[HSE06] Pd4RhSc5 in P4/mmm, No. 123: calculated band gap = 0.00 eV
[r2SCAN] Pd12PtSn3 in P4/mmm, No. 123, neutral palladium vacancy (site 1 of 5), 32-atom host supercell, chemical potentials taken from the elemental phases: defect formation energy = 1.27 eV
[PBEsol] Al3CuRu2 in P4/mmm, No. 123, neutral aluminum on the copper site, 24-atom host supercell, chemical potentials taken from the elemental phases: defect formation energy = 0.38 eV
[LDA] CSi3Sn in Cm, No. 8: density of states within about 0.4 eV of the Fermi energy = 0.154 states/eV per atom
[r2SCAN] Br4CrCs2Hg2 in I4/mmm, No. 139, aluminum at the mercury position, 1 of 8 replaced: total spin magnetic moment of the cell = 17 μ_B, largest atomic spin magnetic moment = 3.904 μ_B
[r2SCAN] TiRh5 in Cmmm, Mn substituting for Ti, 1 in 6: substitution energy = 1.78 eV
[r2SCAN+D3(BJ)] HfZr3TiN5 in I4mm, O substituting for N (next to 4 Hf and 2 Zr), 1 in 25: density of states within about 0.4 eV of the Fermi energy = 0.358 states/eV per atom
[vdW-DF-cx] LuNbO4 in C2/m, (001) surface, 20.2 Å film: ionisation energy = 6.99 eV
[MACE-MPA-0 (machine-learned potential)] La2Pd6P in R-3m: ΔH_f = -0.88 eV/atom
[SOGGA] Mg7Sb in Fm-3m, No. 225, manganese at the magnesium position (next to 12 Mg), 1 of 28 replaced: density of states within about 0.4 eV of the Fermi energy = 0.440 states/eV per atom, spin polarisation of the electronic states near the Fermi level = -11.23 %, total spin magnetic moment of the cell = 3.584 μ_B, largest atomic spin magnetic moment = 3.636 μ_B
[r2SCAN+rVV10] HfV8W3 in P3m1, No. 156, neutral hafnium on the vanadium site (site 1 of 4), 36-atom host supercell, chemical potentials taken from the elemental phases: defect formation energy = 1.40 eV
[mBEEF] Mo3NbW2 in Cmmm, No. 65, (100) surface plane, 9.0 Å thin film (remark: doubtful: it includes the strain energy of another functional's geometry): surface energy per unit area = 2.99 J/m^2
[rev-vdW-DF2] ordered In0.5Ga0.5Se in P3m1, No. 156: calculated band gap = 0.21 eV
[r2SCAN] ordered Ru2Ge1.5Si1.5 in C2, No. 5, neutral silicon on the ruthenium site (site 3 of 5), 40-atom host supercell, chemical potentials taken from the elemental phases: defect formation energy = 3.66 eV
[HSE12] Zr5TiZn6 in Cmmm, (010) surface, 13.8 Å film: calculated band gap = 0.00 eV
[r2SCAN] LaNiPdSb2 in P4/nmm, No. 129, (100) surface plane, 6.8 Å thin film: calculated band gap = 0.00 eV
[PBEsol] C4HfSi2W in P3m1, No. 156: density of states within about 0.4 eV of the Fermi energy = 0.355 states/eV per atom
[r2SCAN] β-AuTi3, iron at the titanium position, 1 of 24 replaced (remark: doubtful: the cells may be in different spin or electronic states, so their differences needn't come from the stated change): substitution energy = 0.52 eV
[r2SCAN] La5Ga2 in Ibam: density of states within about 0.4 eV of the Fermi energy = 1.079 states/eV per atom
[SCAN+rVV10] Al3As7GaIn3 in Imm2, No. 44, neutral arsenic vacancy (site 6 of 7), 28-atom host supercell, chemical potentials taken from the elemental phases (remark: doubtful: it includes the strain energy of another functional's geometry): defect formation energy = 3.14 eV
[PBEsol] Cs4PtO4 in I4/m: bulk elastic modulus = 23 GPa
[PBEsol] FeIrCo4 in Pmmm (remark: not the ground state): density of states within about 0.4 eV of the Fermi energy = 1.408 states/eV per atom, spin polarisation of the electronic states near the Fermi level = -18.38 %, largest atomic spin magnetic moment = 2.558 μ_B
[r2SCAN] Sc2Zr3C4 in C2/m: density of states within about 0.2 eV of the Fermi energy = 0.382 states/eV per atom
[HSE06] wurtzite InN in P63mc, Fe substituting for In, 1 in 18 (remark: doubtful: it includes the strain energy of another functional's geometry): substitution energy = 0.03 eV